Calculated properties

## Co3CuAl4 [Pmmm], on the lattice of Rh3CuAl4
DFT-PBEsol results
density of electronic states g(E) within roughly 0.2 eV on either side of the Fermi level: 0.551 states/eV per atom
electron spin polarization in an energy window around E_F: 1.49 %
largest on-site spin moment: 0.423 Bohr magnetons

## Ag2CuIn4 [C2/m, No. 12], under 1 GPa pressure
SG4 results
density of electronic states g(E) within roughly 0.2 eV on either side of the Fermi level: 0.357 states/eV per atom

## mercury monoxide [Pm-3m, No. 221]
optPBE-vdW results
density of electronic states g(E) within roughly 0.2 eV on either side of the Fermi level: 0.577 states/eV per atom
average Fermi velocity: 1.610 10⁵ m/s

## L12 AuCu3 [Pm-3m, No. 221], sheared by +3.6% between the [001] and [110] axes
MS2 results
density of electronic states g(E) within roughly 0.2 eV on either side of the Fermi level: 0.277 states/eV per atom
average Fermi velocity: 8.595 10⁵ m/s
strain-induced change in total energy: 4.301 meV/atom
stress in shear: 3.128 GPa

## Mo2Ru7Co [P3m1]
hybrid DFT (HSE06) results
density of electronic states g(E) within roughly 0.2 eV on either side of the Fermi level: 0.676 states/eV per atom
electron spin polarization in an energy window around E_F: -0.38 %
largest on-site spin moment: 2.141 Bohr magnetons

## Ta2Mn3Co [R-3m, No. 166]
DFT (r2SCAN) results
density of electronic states g(E) within roughly 0.2 eV on either side of the Fermi level: 0.986 states/eV per atom

## Zr3GaN [Cmcm, No. 63], -2% uniaxial strain parallel to [001]
DFT-PBEsol results
density of electronic states g(E) within roughly 0.2 eV on either side of the Fermi level: 0.625 states/eV per atom
strain-induced change in total energy: 5.183 meV/atom
uniaxial tensile stress (negative in compression): -4.942 GPa

## BaIn3 [Pm-3m, No. 221]
WC results
density of electronic states g(E) within roughly 0.2 eV on either side of the Fermi level: 0.616 states/eV per atom
Voigt–Reuss–Hill shear modulus: 20.76 GPa
polycrystalline Young's modulus (Hill): 51.59 GPa
elastic stiffness coefficient c11: 55.94 GPa
elastic stiffness coefficient c12: 22.16 GPa
elastic stiffness coefficient c44: 23.83 GPa

## TaNi5Al4 [P4/mmm, No. 123]
DFT-PBEsol results
density of electronic states g(E) within roughly 0.2 eV on either side of the Fermi level: 0.554 states/eV per atom

## Co2S [Cmcm, No. 63], under 2 GPa pressure
r²SCAN+D3(BJ) results
density of electronic states g(E) within roughly 0.2 eV on either side of the Fermi level: 0.837 states/eV per atom

## UAs [Pm-3m]
hybrid DFT (HSE06) results
density of electronic states g(E) within roughly 0.2 eV on either side of the Fermi level: 0.492 states/eV per atom
electron spin polarization in an energy window around E_F: 85.19 %
largest on-site spin moment: 2.536 Bohr magnetons
experimental value: UAs (Fm-3m): ordered moment = 2.2 μB (for U)

## rhombohedral LaCuO3, -3% axial strain along [0001] at fixed cross-section
PBEsol+D3(BJ) results
density of electronic states g(E) within roughly 0.2 eV on either side of the Fermi level: 0.258 states/eV per atom

## Co2AuSn4 [R-3m, No. 166], under 2.5 GPa pressure
LAK results
density of electronic states g(E) within roughly 0.2 eV on either side of the Fermi level: 0.453 states/eV per atom

## WHf4C5 [R3m, No. 160]
DFT-PBEsol results
density of electronic states g(E) within roughly 0.2 eV on either side of the Fermi level: 0.490 states/eV per atom

## Lu4SbSe3 [I4/mmm, No. 139]
DFT (LDA) results
density of electronic states g(E) within roughly 0.2 eV on either side of the Fermi level: 0.455 states/eV per atom

## α-titanium [P63/mmc, No. 194], biaxial ε_∥ = +1%, (11-20) plane
WC results
density of electronic states g(E) within roughly 0.2 eV on either side of the Fermi level: 1.204 states/eV per atom
average Fermi velocity: 2.464 10⁵ m/s

## PrAuO3 [R-3c]
DFT-PBEsol results
density of electronic states g(E) within roughly 0.2 eV on either side of the Fermi level: 1.476 states/eV per atom
electron spin polarization in an energy window around E_F: 80.01 %
largest on-site spin moment: 1.705 Bohr magnetons

## TaRhNi2 [P4/mmm, No. 123]
hybrid DFT (HSE06) results
density of electronic states g(E) within roughly 0.2 eV on either side of the Fermi level: 0.165 states/eV per atom
average Fermi velocity: 4.331 10⁵ m/s
Voigt–Reuss–Hill shear modulus: 124.1 GPa
polycrystalline Young's modulus (Hill): 320.6 GPa
elastic stiffness coefficient c11: 391.1 GPa
elastic stiffness coefficient c12: 218.3 GPa

## B2 PdAl [Pm-3m, No. 221]
rev-vdW-DF2 results
density of electronic states g(E) within roughly 0.2 eV on either side of the Fermi level: 0.317 states/eV per atom
average Fermi velocity: 10.53 10⁵ m/s

## Ru2RhAl3 [P4/mmm, No. 123]
WC results
density of electronic states g(E) within roughly 0.2 eV on either side of the Fermi level: 0.610 states/eV per atom

## zirconium(IV) telluride [P63mc, No. 186]
r²SCAN+rVV10 results
density of electronic states g(E) within roughly 0.2 eV on either side of the Fermi level: 0.256 states/eV per atom

## Ca2Li4Zn3Ga [P-4m2, No. 115], in the Ca2Au4Zn3Ga lattice
DFT (LDA) results
remark: doubtful
density of electronic states g(E) within roughly 0.2 eV on either side of the Fermi level: 0.534 states/eV per atom

## TaPt2 [Fd-3m]
DFT-PBEsol results
density of electronic states g(E) within roughly 0.2 eV on either side of the Fermi level: 0.954 states/eV per atom
Voigt–Reuss–Hill shear modulus: 132.4 GPa
polycrystalline Young's modulus (Hill): 343.7 GPa
elastic stiffness coefficient c11: 402.7 GPa
elastic stiffness coefficient c12: 223.0 GPa
elastic stiffness coefficient c44: 171.8 GPa

## nickel monogermanide [P213, No. 198]
hybrid DFT (HSE06) results
density of electronic states g(E) within roughly 0.2 eV on either side of the Fermi level: 0.188 states/eV per atom

## Ti3Co5 [Cmmm, No. 65], +0.5% uniaxial strain parallel to [001]
DFT (r2SCAN) results
density of electronic states g(E) within roughly 0.2 eV on either side of the Fermi level: 0.549 states/eV per atom
electron spin polarization in an energy window around E_F: 4.74 %
largest on-site spin moment: 1.242 Bohr magnetons

## AuAg6 [R-3m], at 10 GPa
MS2 results
density of electronic states g(E) within roughly 0.2 eV on either side of the Fermi level: 0.266 states/eV per atom

## NbIr3 [P63/mmc, No. 194]
HISS+SOC results
density of electronic states g(E) within roughly 0.2 eV on either side of the Fermi level: 0.247 states/eV per atom

## Ti2CoSb [P21/m, No. 11]
hybrid DFT (HSE06) results
density of electronic states g(E) within roughly 0.2 eV on either side of the Fermi level: 0.409 states/eV per atom

## Sr3BiO6 [R-3, No. 148], -0.5% uniaxial strain parallel to [0001]
DFT (r2SCAN) results
remark: doubtful: the average over energy may be far from the value at the Fermi level itself, and can even change the other way
density of electronic states g(E) within roughly 0.2 eV on either side of the Fermi level: 1.212 states/eV per atom

## Ir3Ge4 [R-3m]
DFT (r2SCAN) results
density of electronic states g(E) within roughly 0.2 eV on either side of the Fermi level: 0.315 states/eV per atom

## Si2C3 [R3m, No. 160], under 6 GPa pressure
rev-vdW-DF2 results
density of electronic states g(E) within roughly 0.2 eV on either side of the Fermi level: 0.142 states/eV per atom

## Ni2MoS2Se4 [P3m1, No. 156], in the V2MoS2Se4 lattice
r²SCAN+rVV10 results
density of electronic states g(E) within roughly 0.2 eV on either side of the Fermi level: 0.432 states/eV per atom